HSE06 ΔSCF on r²SCAN geometries predicts that In on Zn's site next to N on O's site in wurtzite ZnO (P63mc) (charge 0, atom: Zn with 1 N at 1.93 Å and 3 O at 1.99 to 2.00 Å, 1.9 Å from the defect) (remark: such values missed their lab check, which had only other elements) has a Zn 2p core-level shift relative to the perfect crystal of -0.48 eV.
RPBE predicts that a Ge dopant on a Ru site in CsCl-type RuAl (remark: not checked against measurements) has a principal value of the isotropic elastic dipole tensor, P (positive = expansive) of 4.6 eV.
r²SCAN-D4//ωB97X-D3(BJ) predicts that the gas-phase EI fragmentation C₂F₅CH=CH₂ + e⁻ → [CH₂CHCF₂CF₂]⁺ + F + 2e⁻ (parent molecule: 3,3,4,4,4-pentafluoro-1-butene) has a thermochemical threshold E_th(0 K) of 13.51 eV.
r²SCAN-D4//ωB97X-D3(BJ) gives the gas-phase dipolar dissociation e⁻ + NbCl₅(AsH₃) → NbCl₅⁻ + AsH₃⁺ + e⁻ (remark: not checked against measurements) a thermochemical threshold E_th(0 K) of 7.12 eV.